First-principles data

diffusion of the pair of substitutional Ni and a vacancy on Al sites in bulk Al3Sc by DFT-r2SCAN (remark: this method missed its lab check) -> activation energy for migration 1.24 eV
NbAl3 (space group I4/mmm), Co migration by the vacancy mechanism, on Al's site, paired with a vacancy of Al by PBEsol on r2SCAN geometries (remark: not checked against measurements; activation energies built on it missed their lab check) -> activation energy for migration within the (001) plane 1.33 eV, upper bound on the 3D migration barrier 1.48 eV, highest saddle-point energy for solute jumps, relative to the most stable solute–vacancy pair 1.33 eV
trigonal Nb2N (niobium subnitride) (space group P-31m, #162), In diffusing interstitially by DFT-r2SCAN (remark: not checked against measurements; a lower, disordered structure isn't counted) -> activation energy for migration within the (001) plane 0.77 eV, Em (3D) 2.01 eV, formation energy of the highest transition state for In migration, referenced to bulk In 9.27 eV, energy of the true interstitial relative to the lowest-energy configuration, in which it occupies a host site 0.16 eV, activation energy for migration as a true interstitial, with no stop on a host atom's site 0.61 eV
cubic Al (aluminium) (space group Fm-3m, #225), vacancy-mediated Ir diffusion, on the Al sublattice, in a pair with one Al vacancy by optB86b-vdW on r2SCAN geometries (remark: not checked against measurements) -> Em (3D) 1.45 eV, highest saddle-point energy for solute jumps, relative to the most stable solute–vacancy pair 1.45 eV, vacancy–solute binding energy, positive for attraction 0.02 eV
cubic NiSi2 (nickel disilicide) (space group Fm-3m, #225), vacancy-mediated Cd diffusion, on the Si sublattice, in a pair with one Si vacancy by RPBE on r2SCAN geometries (remark: not checked against measurements; an upper bound; activation energies built on it missed their lab check) -> Em (3D) 1.05 eV, highest saddle-point energy for solute jumps, relative to the most stable solute–vacancy pair 0.31 eV
cubic Ag (metallic silver) (space group Fm-3m, #225), vacancy-mediated Cu diffusion, on the Ag sublattice, in a pair with one Ag vacancy by DFT-r2SCAN (remark: not checked against measurements) -> Em (3D) 0.61 eV, highest saddle-point energy for solute jumps, relative to the most stable solute–vacancy pair 0.61 eV, vacancy–solute binding energy, positive for attraction 0.01 eV
diffusion of the pair of substitutional Cu and a vacancy on Si sites along the (211) twin boundary in C11b WSi2 by DFT-r2SCAN (remark: not checked against measurements) -> Em along [1-20] 1.65 eV, Em along [21-5] 1.81 eV
Cu (space group Fm-3m), Sc migration by the vacancy mechanism, on Cu's site, paired with a vacancy of Cu by RPBE on r2SCAN geometries (remark: not checked against measurements) -> Em (3D) 0.59 eV, highest saddle-point energy for solute jumps, relative to the most stable solute–vacancy pair 0.23 eV, vacancy–solute binding energy, positive for attraction 0.20 eV